CdNiO2 [Fd-3m] by MACE-MPA-0 (machine-learned potential) => lowest zone-centre optic mode frequency (negative when imaginary) 108.6 1/cm